Calculated properties

Compound & Symmetry & System & Method & Remark & Result \\
\hline
NiCdSn2 & P-3m1 & (10-10) slab, 3.7 Å thick & vdW-DF2 & - & density of states within about 0.2 eV of the Fermi energy 1.135 states/eV per atom \\
MoReS4 & Pm & sheet, layer count 1 & rev-vdW-DF2 & - & density of states within about 0.2 eV of the Fermi energy 0.523 states/eV per atom \\
yttrium monobromide & P-3m1 & sheet, 3L & rVV10 & - & density of states within about 0.2 eV of the Fermi energy 1.374 states/eV per atom \\
TiNiCu & I4mm & (110) slab, 11.1 Å thick & DFT-PBE & - & density of states within about 0.2 eV of the Fermi energy 0.645 states/eV per atom \\
Mn3Ir & P6_3/mmc & (10-10) slab, 13.4 Å thick & WC & doubtful & density of states within about 0.2 eV of the Fermi energy 1.016 states/eV per atom \\
GeSi4C & P3m1 & - & DFT-PBEsol & - & density of states within about 0.2 eV of the Fermi energy 0.151 states/eV per atom; Voigt–Reuss–Hill shear modulus 51.18 GPa; Young's modulus (Voigt–Reuss–Hill average) 130.5 GPa; elastic stiffness constant C11 142.9 GPa; elastic stiffness constant C12 57.91 GPa; elastic stiffness constant C13 61.73 GPa \\
Li2CuGe & F-43m & (110) slab, 8.5 Å thick & WC & - & density of states within about 0.2 eV of the Fermi energy 0.378 states/eV per atom \\
CsFe2As2 & I4/mmm & (101) slab, 3.6 Å thick & DFT-PBEsol & - & density of states within about 0.2 eV of the Fermi energy 0.699 states/eV per atom; spin polarization P close to the Fermi level -68.88 %; maximum local spin moment 2.106 μ_B \\
WC-type TaC & P-6m2 & (11-20) surface, 4.5 Å film & DFT-PBEsol & - & density of states within about 0.2 eV of the Fermi energy 0.549 states/eV per atom \\
Zr2InC MAX phase & - & (10-10) slab, 8.7 Å thick & DFT-PBEsol & - & density of states within about 0.2 eV of the Fermi energy 0.691 states/eV per atom \\
rock-salt HfN & Fm-3m & (001) surface, 6.7 Å film & DFT-PBE & - & density of states within about 0.2 eV of the Fermi energy 0.274 states/eV per atom \\
MoSiC2 & P3m1 & (11-20) surface, 7.8 Å film & DFT-PBE & - & density of states within about 0.2 eV of the Fermi energy 0.506 states/eV per atom \\